DFT results

Task: estimate the DFT-PBEsol result for tetragonal ordered Mg0.25Cd0.25Zn0.5O (space group I-4m2) (remark: doubtful: the gap is so narrow that the bands may be inverted).
Answer: mean electron mass 0.20 m_e